First-principles data

MACE-MPA-0 (machine-learned potential) gives TaFe4Au in F-43m an aggregate compressional wave velocity V_P of 5.013 km s⁻¹, a transverse wave speed c_T in a polycrystalline solid of 2.707 km s⁻¹ and a Θ_D (elastic) of 379.4 K.

DFT-PBEsol predicts that Ti3Ag3Co2 in R-3m has an electronic density of states near the Fermi level (within about 0.2 eV) of 1.155 states/eV per atom.